## amorphous InGaZnO_x (In/Ga/Zn molar ratio 3/2/1), Ga atom (bonded to 4 O; 3.43 Å from the defect) at interstitial H (charge -1; as a hydroxyl; nearest metals Ga at 2.5 Å, In at 2.6 Å, Zn at 2.6 Å, Zn at 3.0 Å and In at 3.1 Å)
HSE06 on r2SCAN geometries results
remark: such values missed their lab check; a learned potential made the glass; it may ionize in a larger cell; metals trap two of the electrons, and in HSE06 such forms are almost never as stable as charge +1; includes a lasting rearrangement of the glass
⁷¹Ga NMR quadrupolar coupling parameter C_Q: -11.5 MHz

## Al2O3 on In3GaZn2O8 (both amorphous), O atom (bonded to 3 Al at 1.83 to 2.13 Å and 1 In at 2.36 Å; 2.3 Å from the defect's centre; 2.0 Å into the amorphous Al2O3 from the interface) at an O vacancy (charge 0; 1.2 Å into the amorphous Al2O3 from the interface) in a stack
PBEsol ΔSCF on HSE06 geometries results
remark: atoms' shifts narrowly missed their lab check; one small model of the interface
O 1s XPS peak shift toward higher binding energy from the average position inside the amorphous Al2O3 before the defect is introduced: 0.24 eV
O 1s ΔBE (initial-state part, ref. mean BE inside a-Al2O3 without the defect): 1.07 eV
final-state contribution to the O 1s core-level shift relative to the mean line inside defect-free amorphous Al2O3: -0.83 eV

## Fe on N's site in free-standing monolayer h-BN
rev-vdW-DF2 results
remark: such values missed their lab check
trap level Et − Ev (+1/0): 0.60 eV
vacuum-referenced (+1/0) charge transition level: -5.37 eV
trap level Et − Ev (0/-1): 3.86 eV
vacuum-referenced (0/-1) charge transition level: -2.11 eV

## monoclinic hafnium(IV) oxide, defect pair of Mg on the Hf site and Sc on the Hf site (Mg_Hf–Sc_Hf), charge 0, spin 1/2, about C1 symmetry, nucleus: O with 3 Hf at 2.05 to 2.12 Å, 3.26 Å from the atom with the most spin
r2SCAN on HSE06 geometries results
quadrupolar coupling constant χ of oxygen-17: -0.91 MHz
integrated spin magnetization in the atom's Voronoi volume: 0.073 electrons

## interstitial O near the interface of amorphous HfO2 on amorphous InGaZnO4, 6.9 Å into the amorphous InGaZnO4 from interface 2, bonded to 1 In + 1 O + 1 Zn at charge 0, bonded to 1 Ga + 3 Zn at charge -2, Fermi level at the VBM of amorphous InGaZnO4, against O2 molecules
HISS results
remark: one site in one model; not checked against measurements
E^f (q = 0): 0.90 eV

## hydroxylated α-Al2O3(0001), with 15.3 bridging OH per nm², surface O atom (bonded to H and 2 Al, and to Al of the adsorbate; donating 2 H bonds to O; 0.2 Å above the adsorbate-free surface's top heavy atom) beside intact adsorbed Al2Me6, coverage 0.73 per nm²
PBEsol ΔSCF on r2SCAN+rVV10 geometries results
remark: its lab check passed, but had no case like this; partly dissociated, with a bond stretched by over 18%
O 1s binding energy (referenced to the vacuum level of the adsorbate-free surface, calibrated to one measured line): 536.43 eV
XPS chemical shift of O 1s from the substrate component: 2.09 eV

## gaseous InCl2(OH), name: dichloro(hydroxo)indium
G0W0@ωB97X-D3(BJ)//ωB97X-D3(BJ) results
remark: not checked against measurements
IE of occupied level 2, numbered from the top with degenerate levels merged: 11.9 eV
IE of occupied level 3, numbered from the top with degenerate levels merged: 12.0 eV
IE of occupied level 4, numbered from the top with degenerate levels merged: 12.6 eV
IE of occupied level 5, numbered from the top with degenerate levels merged: 12.6 eV
IE of occupied level 6, numbered from the top with degenerate levels merged: 13.1 eV
IE of occupied level 7, numbered from the top with degenerate levels merged: 14.8 eV

## isolated Ir adatom at the A-type step (square microfacet) of Ag(111)
transition-state theory on r2SCAN+rVV10 results
remark: this method missed its lab check on barriers; the adatom is metastable, as it's lower once it enters or rearranges the surface
jump rate per path over the step edge to the lower terrace at 25 °C: 0.064 s⁻¹
jump rate per path over the step edge to the lower terrace at 100 °C: 34 s⁻¹
jump rate per path over the step edge to the lower terrace at 250 °C: 44000 s⁻¹
jump rate per path over the step edge to the lower terrace at 400 °C: 2.3e+06 s⁻¹

## Cl at an interstitial site in amorphous In-Ga-Zn oxide (In:Ga:Zn = 1:1:4 at. ratio), at a site where it is a chloride anion at net charge -1, Cl bound to Zn neighbors at 2.32 and 2.67 Å, electron chemical potential at the CBM, μ_Cl = ½μ(Cl2)
HISS results
remark: a learned potential made the glass; not checked against measurements; one site in one model
defect formation energy E^f[X^q] for q = -1: -1.92 eV

## tetragonal CuAl2 (copper dialuminide) (I4/mcm), Pt randomly substituted for Cu, 2.9 defects per 100 lattice sites, i.e. 9% of the Cu sublattice
r2SCAN on PBEsol geometries results
approximate percentage of the projected density of states at EF on Cu atoms: 49 %
approximate percentage of the projected density of states at EF on Al atoms: 44 %
approximate percentage of the projected density of states at EF on Pt atoms: 8 %

## bare (110) surface of RuO2, ordered monolayer of the carboxylic acid C5H10O2 (R-COOH → RCOO* + H*, R = butyl, H* on a surface anion), 2.55 molecules/nm², 1 per cell
optB88-vdW on rev-vdW-DF2 geometries results
remark: this kind of calculation missed its lab check; r2SCAN+rVV10's magnetism here may be an artefact; such changes were mostly too negative; noisy by about 0.05 eV; without spin, though the layer may be magnetic
work-function modification Δϕ due to the coating: -0.96 eV

## amorphous In-Ga-Zn oxide (In:Ga:Zn = 1:4:1), O atom (bonded to 1 In and 2 Ga; 2.78 Å from the defect) at an O vacancy with one H 3.1 Å away (charge -1; as H on metal; the missing O was bonded to 3 Ga; the metals nearest to the vacant site are Ga at 1.6 Å, Ga at 2.3 Å, Ga at 2.6 Å, Ga at 3.0 Å and Zn at 3.2 Å)
DFT-r2SCAN results
remark: not checked against measurements; a learned potential made the glass; it may ionize in a larger cell; metals trap two of the electrons, and in HSE06 such forms are almost never as stable as charge +1; includes a lasting rearrangement of the glass; without the cell's charged background, about 0.2 eV higher per unit of positive charge; with the core hole its sign may differ
O 1s BE shift (initial state only) vs. mean O BE of the defect-free film: 0.10 eV
O 1s BE shift (initial state only, same atom, defective minus pristine): -0.27 eV

## zircon-type ZrSiO4, Si vacancy (V_Si), total magnetic moment 1 μB for q = -1 and 0 μB for q = -2, metastable configuration at q = -2
HISS results
remark: one charge is never the lowest (negative U); one vibration describes it poorly; such values missed their lab check
Huang-Rhys parameter for charge state -1, from the relaxed geometry of charge state -2: 91
effective harmonic phonon energy of the q = -1 potential energy curve in the -1/-2 configuration coordinate diagram: 24 meV
Huang-Rhys parameter for charge state -2, from the relaxed geometry of charge state -1: 56
effective harmonic phonon energy of the q = -2 potential energy curve in the -1/-2 configuration coordinate diagram: 29 meV
emission bandwidth at 0 K for electron capture by a center of charge -1: 0.48 eV
photoluminescence linewidth at 0 K for recombination of a valence-band hole with the defect in charge state -2: 0.55 eV

## reaction Ni(C2H5)Cl* + H* → NiCl* + C2H6* on Al-terminated NiAl(100)
optB88-vdW//rev-vdW-DF2 results
remark: this method puts whole depositions too far uphill
ΔE_rxn (species adsorbed separately): 0.48 eV

## exchange reaction RhH(CO)4(g) + In(CH3)3(g) → Rh(CH3)(CO)4(g) + InH(CH3)2(g)
CCSD(T)//ωB97X-D3(BJ) results
remark: not checked against measurements
molar reaction enthalpy ΔrH at T = 298 K: 51.0 kJ mol⁻¹

## ZnO (zinc monoxide), defect pair of Cu on the Zn site and H at an interstitial site (Cu_Zn–H_i), spin magnetic moments of 1 and 0 μB in charge states +1 and 0, respectively
r2SCAN + one-dimensional multiphonon theory with HSE06 coupling results
remark: such values missed their lab check badly, and real capture can be far faster
direct nonradiative multiphonon electron capture cross section at room temperature, initial charge state +1: 8.6e-14 cm²

## the reaction CH3OH* → CH3O* + H* on Rh(111) precovered with 3.0 PF3 per nm², 1.01 nm² cell
rev-vdW-DF2 results
remark: this method missed its lab check on clean surfaces' barriers; any barrier to entering the layer is left out
transition-state energy relative to the gas-phase reactant: 0.11 eV

## C2 on Al/Co-terminated CoAl(110) with 6.6 preadsorbed AlCl per nm², A = 0.91 nm²
rev-vdW-DF2 results
shortest C–Al bond length between adsorbate and surface: 1.96 Å
shortest C–Co bond length between adsorbate and surface: 2.09 Å
C–C bond distance in the adsorbate: 1.32 Å

## clean Al(111), reaction H2O → OH* + H* (dissociative adsorption), surface supercell of 1.10 nm²
transition-state theory on r2SCAN+rVV10 results
remark: this method missed its lab check on barriers
log10 of the reaction rate per free site in s⁻¹ from the gas at 1 Torr and 100 °C: 0.6
log10 of the reaction rate per free site in s⁻¹ from the gas at 1 Torr and 200 °C: 1.0
log10 of the reaction rate per free site in s⁻¹ from the gas at 1 Torr and 300 °C: 1.3
log10 of the reaction rate per free site in s⁻¹ from the gas at 1 Torr and 400 °C: 1.5
log₁₀ of the first-order rate constant for reaction from the adsorbed state, in s⁻¹, at 100 °C: 5.4
log₁₀ of the first-order rate constant for reaction from the adsorbed state, in s⁻¹, at 200 °C: 6.8

## bare Au(111), ordered monolayer of the amine C6H7N (R-NH2 → RNH2*, R = phenyl), 3.92 molecules per nm², 2 per cell
r2SCAN+rVV10 on rev-vdW-DF2 geometries results
remark: this kind of calculation missed its lab check; such changes were mostly too negative; without the herringbone reconstruction; not every molecule is bonded to the surface
work-function modification Δϕ due to the coating: -1.33 eV

## cubic scandium sesquioxide, Al on the Sc site (Al_Sc), scandium site having 6 oxygen neighbours, mean distance 2.12 Å, excess of spin-up over spin-down worth 1 μB at charge +1 and 0 μB at charge 0, charge 0 relaxed to a metastable form
DD-r2SCAN results
remark: from an extrapolated curve; such barriers missed their lab check, and real ones can be far lower
hole capture barrier Eb (classical, CCD, initial charge state q = 0): 0.01 eV
Marcus barrier for hole capture in charge state 0: 0.01 eV

## normal-density amorphous SiO2 generated by bond switching, reaction Si-O + HCl → Si-Cl + H-O of one molecule with one Si-O bond, one bond chosen as representative, 1.61 Å long, coordination 4 O at the attacked Si and 2 Si at the leaving O, angle at that O 146°
rev-vdW-DF2 on r2SCAN+rVV10 geometries results
remark: not checked against measurements; the glass is a bond-switching model
ΔE(free molecule + empty glass → pre-reaction complex): 0.81 eV

## single Co adatom on one pseudomorphic layer of Cu grown on Pt(111)
RPBE results
remark: not checked against measurements; it's partly embedded in the top layer; the added element's arrangement is assumed
adatom migration barrier for hopping in the most favorable direction: 0.050 eV
adatom–surface atom exchange barrier, Eex: 0.174 eV

## N,H-codoped tetragonal HfO2 (P42/nmc) with anion-site fractions of 3.12% N and 3.12% H, unstrained Hf32O60N2H2 supercell
r2SCAN+rVV10 results
remark: not checked against measurements
mean electronic dielectric constant: 4.90

## the reaction HMe-amd* → Me-amd* + H* on Co(0001), HMe-amd: N,N'-dimethylacetamidine, Me-amd: N,N'-dimethylacetamidinate
r2SCAN+rVV10//rev-vdW-DF2 results
remark: not checked against measurements
ΔE_rxn (species adsorbed separately): -0.50 eV

## H-covered InN(0001), reaction CH3(g) + H* → CH4(g) (abstraction by a radical) at a surface In atom, H on three top atoms in four, 1.30 nm² cell
HSE06-D3(BJ)//r2SCAN+rVV10 results
remark: r2SCAN+rVV10 missed its lab check on barriers; its electronic state is in doubt; no saddle was found
energetic span δE, max(Ej − Ei) with state j after state i, desorption included: 0.34 eV

## one excess Cr atom in hydrogenated a-SiCN at 39 at.% H, charge state +3, averaged over the lowest-energy site in each cell
DFT-r2SCAN results
remark: this method missed its lab check; the glass is a bond-switching model
nearest-neighbour distance from Cr: 1.83 Å

## insertion RhCl(CO)2(g) + GeH2(g) → Rh(GeH2Cl)(CO)2(g)
collision theory for hard spheres 5 Å across results
remark: not checked against measurements; no saddle was found, and the real rate may be far lower; may be far slower at low pressure
log10 of an upper bound on the high-pressure-limit rate coefficient in cm³ molecule⁻¹ s⁻¹ at 100 °C: -9.5
log10 of an upper bound on the high-pressure-limit rate coefficient in cm³ molecule⁻¹ s⁻¹ at 200 °C: -9.5
log10 of an upper bound on the high-pressure-limit rate coefficient in cm³ molecule⁻¹ s⁻¹ at 300 °C: -9.4
log10 of an upper bound on the high-pressure-limit rate coefficient in cm³ molecule⁻¹ s⁻¹ at 400 °C: -9.4

## reaction in which the F⁻ anion splits the Si–O bond of Si(OH)3–OHf(OH)3 (a cluster model of hafnium silicate) in water, 1 M etchant, 3 more waters treated explicitly, associative channel
ωB97M-V/SMD//B3LYP-D4 results
remark: this method missed its lab check; includes the metal's uptake of water; the metal may hold too few waters; forms with a further bridge, which can be much lower, were left out
relative electronic energy of TS1 (Si–F bond forming, separated reactants = 0): -109.0 kJ mol⁻¹
electronic energy of formation of the first intermediate (adduct) from the isolated reactants: -117.2 kJ mol⁻¹
second-step (2 H transfers) transition-state electronic energy relative to the reactants at infinite separation: -72.7 kJ mol⁻¹
electronic energy of the second intermediate (adduct) relative to the isolated reactants: -122.5 kJ mol⁻¹
ΔEel of the Si–O bond-breaking transition state TS3 vs. separated reactants: -103.5 kJ mol⁻¹

## the reactant complex of the gas-phase protolysis Ti(CH3O)3Br + CH3OH → Ti(CH3O)4 + HBr, singlet
ωB97X-D3(BJ) results
H–Br separation for the bond created by the reaction: 2.66 Å
bond order (Mayer) of the H–Br bond formed on going from reactants to products: 0.03

## gaseous VBr, name: vanadium monobromide
binary-encounter-Bethe (BEB) theory on G0W0 levels//ωB97X-D3(BJ) results
remark: not checked against measurements
ionization rate constant Kiz for Maxwellian electrons at Te = 2 eV: 7.7e-16 m³/s
ionization rate constant Kiz for Maxwellian electrons at Te = 3 eV: 4.6e-15 m³/s
ionization rate constant Kiz for Maxwellian electrons at Te = 5 eV: 2.2e-14 m³/s
ionization rate constant Kiz for Maxwellian electrons at Te = 10 eV: 8.8e-14 m³/s

## amorphous InGaZnO_x (In/Ga/Zn molar ratio 1/3/2), O atom (neighbours Ga at 1.78 Å (which has 3 O), Zn at 2.01 Å (5 O), In at 2.12 Å (5 O); 2.69 Å from the defect) at an O vacancy holding one H (charge +1; as H on metal; the missing O was bonded to 2 Ga and 1 Zn; nearest metals Ga at 1.8 Å, Ga at 1.9 Å, Zn at 2.2 Å, Ga at 2.9 Å and Zn at 3.4 Å)
r2SCAN ΔSCF results
remark: not checked against measurements; a learned potential made the glass; without the cell's charged background, about 0.2 eV higher per unit of positive charge
O 1s core-level binding energy shift relative to the O average in the defect-free film: 0.01 eV